DFT results

## In2GaP3 (space group Imm2), under uniaxial strain of +0.75% in the [100] direction
LDA results
harmonic mean of the directional hole effective masses: 0.151 m_0
elastic strain energy: 0.393 meV per atom
σ (uniaxial, tension positive): 0.767 GPa

## Sn2CGe (space group Pm)
PET-OMat-S (machine-learned potential) results
formation energy from the elements: 0.49 eV per atom

## rhombohedral PbZrO3 (space group R3m)
PBEsol results
energy per atom referenced to the Pm-3m structure: -57.57 meV per atom

## Tl2LaLuS4 (space group C2/m)
HSE06@PBE results
calculated electronic band gap: 2.42 eV